Simulation summary

compound	space group	functional	remark	ω_max(Γ) [cm⁻¹]
Mg3SbN	Pm-3m	r²SCAN	without LO-TO splitting	452
K₂BeSiO₄	I4̄	r²SCAN	without LO-TO splitting	949
YScBrCl2	C2/m	r2SCAN+rVV10	without LO-TO splitting	282
Li₃Al₃(BO₃)₄	I4̄3d	PBEsol	without LO-TO splitting	1389
LuOAt	Pmmn	r2SCAN+D4	without LO-TO splitting	526
Cs₂PbO₃	Cmcm	r²SCAN	without LO-TO splitting	583
Li₂ZrS₃	Immm	r²SCAN	without LO-TO splitting	325
MgSb₂O₆	P4₂/mnm	r2SCAN+rVV10	without LO-TO splitting	807
ZrBr₂	P6₃/mmc	r2SCAN+rVV10	without LO-TO splitting	276
KB₅C	P4/nmm	r²SCAN	without LO-TO splitting	1259
GeIBr	Pnma	r2SCAN+rVV10	without LO-TO splitting	221
ZrNBr	I-4m2	r2SCAN+rVV10	without LO-TO splitting	678